First-principles data

| formula | symmetry | system | theory | remark | result |
|---|---|---|---|---|---|
| Pt2Si | I4/mmm | interstitial O next to a vacancy of Si, in a hole beside the vacant site | LAK + defect scattering theory | not checked against measurements | average residual resistivity per at.% over crystal directions, dilute limit 24.6 μΩ cm per at.% |
| Al8Mo3 | C2/m | interstitial O next to a vacancy of Mo, vacancy on the 4i Mo site, cell with β = 101° | r2SCAN + defect scattering theory | not checked against measurements; only the initial slope, as a whole at.% may add far less; may not be converged with the cell's size | average residual resistivity per at.% over crystal directions, dilute limit 14100 μΩ cm per at.%; dilute-limit defect resistivity per at.% for current along a 11000 μΩ cm per at.%; specific residual resistivity along the b axis (dilute limit) 21900 μΩ cm per at.%; Δρ0,c per at.% in the dilute limit 10400 μΩ cm per at.% |
| Al6Re | Cmcm | (C_i + V_Al) complex, vacancy on the 8f Al site | PBEsol + defect scattering theory | not checked against measurements; only the initial slope, as a whole at.% may add far less | average residual resistivity per at.% over crystal directions, dilute limit 117 μΩ cm per at.% |
| Ni2Al3 | P-3m1 | F at a vacancy of Ni near Ni on Al's site, replacing one 1a Al atom | r2SCAN + defect scattering theory | not checked against measurements | average residual resistivity per at.% over crystal directions, dilute limit 39.0 μΩ cm per at.%; dilute-limit defect resistivity per at.% for current along a 32.9 μΩ cm per at.%; Δρ0,c per at.% in the dilute limit 51.2 μΩ cm per at.% |